Computed values

compound & space group & method & result \\
\hline
BeV2O6 & C2 & DFT-r2SCAN & dn_avg/dP 33.07 10⁻³ per GPa; maximum stress-optic constant C 30.88 per TPa; maximum M$_2$ (longitudinal acoustic mode) 22.92 10⁻¹⁵ s³/kg; highest value of the Brillouin figure n⁷p²/(ρv) 822.4 10⁻⁹ m² s/kg \\
monoclinic AsTeI & P2$_1$/m & r2SCAN+D4 & total magnetic moment per atom 0.00 μB per atom \\
tetragonal Gd$_3$Rh$_2$B$_2$N$_3$ & I4/mmm & time-dependent LDA & position of the main maximum of −Im(1/ε) in TD-DFT 33.8 eV \\
Mg2AuAl3 & Cmcm & r2SCAN, for the best-conducting or the mean polarisation & lowest plasmon energy (best-conducting or mean polarization) 14.25 eV \\
YbBeSi & P63/mmc & DFT-r2SCAN & volume 17.6 Å3/atom \\
monoclinic Li$_3$Be$_2$I$_7$ & C2 & r2SCAN+rVV10 & ΔH$_f$ -0.96 eV atom⁻¹ \\
cubic Cs$_2$IrBr$_6$ & Fm$\bar{3}$m & DFT-r2SCAN & volume 34.4 Å3/atom \\
rhombohedral CsIO$_3$ (cesium iodate) & R3m & r2SCAN+rVV10 & m*$_{DOS}$,e 1.10 m_0; effective electron mass m$_n$* in the direction of lowest mass 0.61 m_0; maximum directional electron effective mass 0.68 m_0; splitting between the lowest and next conduction bands at the conduction band minimum 0.00 eV; hole DOS mass 1.08 m_0; effective hole mass m$_h$* along the direction of smallest mass 0.74 m_0 \\